Simulation summary

## Ag2 Si4 Y3 (C2/m), neutral Ag vacancy, supercell size: 27 atoms
HSE06 hybrid DFT results
density of states within about 0.4 eV of the Fermi level: 0.281 states/eV per atom

## F6 Hg1 Na1 Rb2 (Fm-3m), substitutional Ag on the Hg site, substitution level 1/4
r2SCAN meta-GGA results
remark: doubtful: the average over energy may be far from the value at the Fermi level itself, and can even change the other way
density of states within about 0.4 eV of the Fermi level: 0.498 states/eV per atom

## C5 Si3 Ta1 Ti1 (P3m1), substitutional N on the C site (site 2 of 5), substitution level 1/20
DFT (PBEsol) results
density of states within about 0.4 eV of the Fermi level: 0.187 states/eV per atom

## C2 Ge2 Si3 (Cm), neutral antisite C on the Ge sublattice (site 1 of 4), supercell size: 42 atoms
DFT-LDA results
density of states within about 0.4 eV of the Fermi level: 0.118 states/eV per atom

## Ag7 Cu2 In3 (Pm), substitutional Sn on the In site (12-fold site), substitution level 1/9
r2SCAN meta-GGA results
density of states within about 0.4 eV of the Fermi level: 0.284 states/eV per atom

## Ga5Al3N6P2 (Cm), B substituting for Al (site 3 of 3), 1 in 6
r2SCAN meta-GGA results
density of states within about 0.4 eV of the Fermi level: 0.030 states/eV per atom

## Hf2Nb2CN3 (P4/mmm), neutral Hf vacancy (next to 2 C and 4 N), 32-atom cell
r2SCAN+rVV10+SOC results
density of states within about 0.4 eV of the Fermi level: 0.285 states/eV per atom

## C1 Ge13 (I-4m2), neutral Ge vacancy (site 6 of 7), supercell size: 28 atoms
GFN1-xTB (tight binding) results
density of states within about 0.4 eV of the Fermi level: 0.254 states/eV per atom

## Fe3Al (Fm-3m), Re substituting for Fe (next to 8 Fe), 1 in 24
DFT (PBEsol) results
density of states within about 0.4 eV of the Fermi level: 1.064 states/eV per atom
spin polarisation near the Fermi level: -2.78 %
largest spin moment on one atom: 2.418 μB

## TlCuF3 (I4/mcm), neutral F vacancy (2-fold site), 30-atom cell
DFT (PBEsol) results
density of states within about 0.4 eV of the Fermi level: 0.316 states/eV per atom

## Ag5 Cu3 (Cm)
TM results
density of states within about 0.4 eV of the Fermi level: 0.292 states/eV per atom

## In3 Se8 Sn3 (R-3m), neutral In vacancy (6-fold site), supercell size: 28 atoms
r2SCAN+D3(BJ) results
density of states within about 0.4 eV of the Fermi level: 0.443 states/eV per atom

## Ca2 Ge3 Ir4 Zn1 (P-4m2), neutral antisite Ge on the Ir sublattice (site 2 of 3), supercell size: 30 atoms
BEEF-vdW results
density of states within about 0.4 eV of the Fermi level: 0.418 states/eV per atom

## Al2 Cu1 Sc3 (P4/mmm)
DFT-LDA results
density of states within about 0.4 eV of the Fermi level: 0.729 states/eV per atom

## Hf1 Pd1 Zn4 (P4/mmm)
DFT (PBEsol) results
density of states within about 0.4 eV of the Fermi level: 0.453 states/eV per atom

## TaTi3Cu6Ga2 (Cm)
DFT (PBEsol) results
remark: doubtful: it relaxed to a cell whose proportions differ from the given one's by over 8%
density of states within about 0.4 eV of the Fermi level: 0.959 states/eV per atom
spin polarisation near the Fermi level: 0.55 %
largest spin moment on one atom: 0.520 μB
energy of mixing from Ti2Cu3Ga and Ta2Cu3Ga in the Cmmm structure: 10.26 meV/atom

## Au1 Nb2 Pt9 (P4/mmm), neutral Pt vacancy (site 1 of 4), supercell size: 24 atoms
DFT (PBEsol) results
density of states within about 0.4 eV of the Fermi level: 0.537 states/eV per atom

## Bi1 Pd12 Sn3 (P4/mmm), neutral antisite Sn on the Pd sublattice (site 4 of 5), supercell size: 32 atoms
r2SCAN meta-GGA results
density of states within about 0.4 eV of the Fermi level: 0.448 states/eV per atom

## B5 Fe12 Si1 (Immm)
MGGAC results
density of states within about 0.4 eV of the Fermi level: 0.544 states/eV per atom
spin polarisation near the Fermi level: -39.48 %
largest spin moment on one atom: 2.750 μB

## CaPtGe (P31m), Si substituting for Ge, 1 in 9
r2SCAN meta-GGA results
density of states within about 0.4 eV of the Fermi level: 0.403 states/eV per atom

## La3AgAu (Cmcm)
r2SCAN+D3(BJ)-ATM results
density of states within about 0.4 eV of the Fermi level: 1.001 states/eV per atom
energy of mixing from La3Au2 and La3Ag2 in the I4/mmm structure: -1.065 meV/atom

## Ca1 Pd9 Zr2 (P4/mmm), neutral Zr vacancy, supercell size: 24 atoms
r2SCAN+SOC results
density of states within about 0.4 eV of the Fermi level: 0.665 states/eV per atom

## Ti2MnRh2CuGa2 (P-4m2)
DFT (PBEsol) results
density of states within about 0.4 eV of the Fermi level: 0.422 states/eV per atom

## Ag2 Bi1 Sn1 Te4 (P2/m), neutral Sn vacancy, supercell size: 32 atoms
r2SCAN meta-GGA results
density of states within about 0.4 eV of the Fermi level: 0.395 states/eV per atom

## Ta2PtNiCu2Al2 (P-4m2)
HSE06 hybrid DFT results
density of states within about 0.4 eV of the Fermi level: 0.290 states/eV per atom

## Mo2 S7 Ta2 Te1 (P3m1), neutral S vacancy (site 7 of 7), supercell size: 36 atoms
rev-vdW-DF2 results
density of states within about 0.4 eV of the Fermi level: 0.447 states/eV per atom

## Al1 Co2 Ge1 Si1 (Cm)
DFT (PBEsol) results
density of states within about 0.4 eV of the Fermi level: 0.368 states/eV per atom
energy of mixing from Co2AlSi2 and Co2AlGe2 in the P-3m1 structure: 14.24 meV/atom

## Ca1 Ge1 Pd2 Si1 (P4/nmm), neutral Si vacancy, supercell size: 40 atoms
r2SCAN meta-GGA results
density of states within about 0.4 eV of the Fermi level: 0.432 states/eV per atom

## Ca3Cu2O4Br2 (I4/mmm), neutral Ca vacancy (8-fold site), 33-atom cell
DFT-LDA results
density of states within about 0.4 eV of the Fermi level: 0.255 states/eV per atom

## In3 S2 Se2 (R3m)
DFT (PBEsol) results
density of states within about 0.4 eV of the Fermi level: 0.325 states/eV per atom

## bcc gold
r2SCAN meta-GGA results
density of states within about 0.4 eV of the Fermi level: 0.261 states/eV per atom

## Mo4 Ta1 W2 (I4mm), neutral antisite W on the Ta sublattice, supercell size: 35 atoms
BEEF-vdW results
density of states within about 0.4 eV of the Fermi level: 0.505 states/eV per atom